Calculated properties

[HSE06 on r2SCAN geometries] amorphous InGaZnO4 of low density (4.75 g/cm³), O atom (bonded to 2 Ga and 1 Zn; 2.92 Å from the defect) at interstitial H (charge -1; as a hydroxyl; nearest metals Ga at 2.4 Å, In at 2.5 Å, In at 2.6 Å, In at 2.8 Å and Ga at 3.0 Å) (remark: such values missed their lab check; a learned potential made the glass; it may ionize in a larger cell; metals trap two of the electrons, and in HSE06 such forms are almost never as stable as charge +1): C_Q(¹⁷O) = 4.64 MHz